{"compound": "GdLaSn2O7", "space_group": "Fd-3m, No. 227", "system": "configurationally random alloy", "method": "HSE", "theoretical electronic band gap [eV]": 4.47}
{"compound": "monoclinic CuP2O6", "space_group": "C2/c, No. 15", "method": "r²SCAN", "theoretical electronic band gap [eV]": 1.70}
{"compound": "GdV0.875Ga0.125O3", "space_group": "Pnma, No. 62", "system": "configurationally random alloy", "method": "HSE", "theoretical electronic band gap [eV]": 2.31}
{"compound": "B0.967Ir0.033As", "space_group": "F-43m, No. 216", "system": "configurationally random alloy", "method": "HSE", "theoretical electronic band gap [eV]": 0.84}
{"compound": "AgAlSSe", "space_group": "I-42d, No. 122", "system": "configurationally random alloy", "method": "HSE", "theoretical electronic band gap [eV]": 2.60}
{"compound": "tetragonal TiAl3", "space_group": "I4/mmm, No. 139", "method": "r²SCAN", "theoretical electronic band gap [eV]": 0.00, "experimental value": "TiAl3 (phase not stated): band gap 0 eV (metallic, no gap)"}
{"compound": "BAs0.969N0.031", "space_group": "F-43m, No. 216", "system": "configurationally random alloy", "method": "HSE", "theoretical electronic band gap [eV]": 1.88}
{"compound": "triclinic Ba2B10O17", "space_group": "P-1, No. 2", "method": "r²SCAN", "theoretical electronic band gap [eV]": 6.47}
{"compound": "Ni0.875Mg0.125TiO3", "space_group": "R-3, No. 148", "system": "configurationally random alloy", "method": "HSE", "theoretical electronic band gap [eV]": 4.29}
{"compound": "tetragonal NiTa2O6", "space_group": "P4_2/mnm, No. 136", "method": "r2SCAN+U", "theoretical electronic band gap [eV]": 3.37}
{"compound": "rhombohedral AlGeS", "space_group": "R-3m, No. 166", "method": "r2SCAN+rVV10", "theoretical electronic band gap [eV]": 0.58}
{"compound": "Sn0.857W0.143S2", "space_group": "P-3m1", "system": "random alloy", "method": "HSE", "theoretical electronic band gap [eV]": 0.80}
{"compound": "titanite-type MnSi2O5", "method": "r2SCAN+U", "theoretical electronic band gap [eV]": 4.33}
{"compound": "Ba4PtN", "space_group": "C2/m", "method": "r2SCAN+rVV10", "theoretical electronic band gap [eV]": 0.00}
{"compound": "Pb0.257Ba0.743Te", "space_group": "Fm-3m, No. 225", "system": "configurationally random alloy", "method": "HSE", "theoretical electronic band gap [eV]": 2.57}
{"compound": "PbSeS (S fraction 0.111)", "space_group": "Fm-3m, No. 225", "system": "configurationally random alloy", "method": "HSE", "theoretical electronic band gap [eV]": 0.73}
{"compound": "CaCu3MnTi3O12", "space_group": "Im-3, No. 204", "system": "configurationally random alloy", "method": "HSE", "theoretical electronic band gap [eV]": 2.20}
{"compound": "Mo0.25Ge0.75O2", "space_group": "P42/mnm", "system": "random alloy", "method": "HSE", "theoretical electronic band gap [eV]": 1.52}
{"compound": "Cs3Tb2DyS6", "space_group": "C2/m", "method": "r2SCAN+rVV10", "remark": "4f levels left out", "theoretical electronic band gap [eV]": 2.40}
{"compound": "Ba5Nb3.5Ta0.5O15", "space_group": "P-3m1", "system": "random alloy", "method": "HSE", "theoretical electronic band gap [eV]": 4.17}
{"compound": "(Y0.875Gd0.125)2O3", "space_group": "Ia-3, No. 206", "system": "configurationally random alloy", "method": "HSE", "theoretical electronic band gap [eV]": 5.56}
{"compound": "Ba5V1.25Co3.75O14", "space_group": "C2/m", "system": "random alloy", "method": "HSE", "remark": "The cell didn't keep the structure that is given, since the atoms of one kind of site moved 0.35 Å together, so its values are those of a distorted form", "theoretical electronic band gap [eV]": 2.11}
{"compound": "Sn0.762Pt0.238Se2", "space_group": "P-3m1, No. 164", "system": "configurationally random alloy", "method": "HSE", "theoretical electronic band gap [eV]": 1.34}
{"compound": "PbSeS (S fraction 0.756)", "space_group": "Fm-3m, No. 225", "system": "configurationally random alloy", "method": "HSE", "theoretical electronic band gap [eV]": 0.79}